First-principles data

Q: What does AM05 give for NaGeP (space group P6₃mc)?
A: The effective mass of electrons is 0.27 m_e.